CaHg2 in P6/mmm / HSE06 / computed band gap Eg: 0.00 eV
B5As3Sb2 in C2 / HSE06 / computed band gap Eg: 1.62 eV